First-principles data

Q: What does DFT (PBE) give for cubic BaMnO₃?
A: The enthalpy of formation is -2.2 eV atom⁻¹.

Task: estimate the DFT-LDA result for SnSi₇ (No. 38).
Answer: enthalpy of formation 0.1 eV atom⁻¹

Q: What does SevenNet-0 (machine-learned potential) give for CaPbZr2O6 (P4mm)?
A: The enthalpy of formation is -2.8 eV atom⁻¹.

Task: estimate the DFT-LDA result for In3GaSe4 (P3m1) (remark: doubtful: it includes the strain energy of another functional's geometry).
Answer: enthalpy of formation -0.5 eV atom⁻¹

Q: What does r2SCAN meta-GGA give for FeCo₂Pt (No. 225)?
A: The enthalpy of formation is -0.1 eV atom⁻¹.

Q: What does SevenNet-l3i5 (machine-learned potential) give for CoAgSn₈ (No. 21)?
A: The enthalpy of formation is -0.1 eV atom⁻¹.

Q: What does PET-OMat-S (machine-learned potential) give for KLuSTe (No. 160)?
A: The enthalpy of formation is -1.6 eV atom⁻¹.

Q: What does DFT (PBEsol) give for In₂TeS (No. 166)?
A: The enthalpy of formation is -0.3 eV atom⁻¹.

Q: What does PET-OMat-S+D3(BJ) (machine-learned potential) give for CsNaPb2Br6 (P4/mmm)?
A: The enthalpy of formation is -1.4 eV atom⁻¹.

Task: estimate the DFT (PBE) result for FeCoPtNi (No. 47).
Answer: enthalpy of formation -0.1 eV atom⁻¹

Task: estimate the PET-OMat-S (machine-learned potential) result for Cs₃SbAsBr₉ (No. 156).
Answer: enthalpy of formation -1.3 eV atom⁻¹

Task: estimate the DFT (PBEsol) result for Hf₂SiGeO₈ (No. 82) (remark: doubtful).
Answer: enthalpy of formation -3.0 eV atom⁻¹

Q: What does DFT (PBE) give for Pb₂Hg₂SSe₃ (No. 6)?
A: The enthalpy of formation is -0.3 eV atom⁻¹.

Q: What does DFT (PBEsol) give for WSe₃ (No. 130)?
A: The enthalpy of formation is 0.0 eV atom⁻¹.

Task: estimate the SCAN result for α-MoB2 (P6/mmm) (remark: doubtful: it includes the strain energy of another functional's geometry).
Answer: enthalpy of formation -0.2 eV atom⁻¹
In experiments on it, the formation enthalpy is -96.2 kJ/mol, or -0.332 eV/atom (hexagonal, 298 K).

Q: What does DFT (PBE) give for Suzuki-type Li₆FeCl₈?
A: The enthalpy of formation is -1.6 eV atom⁻¹.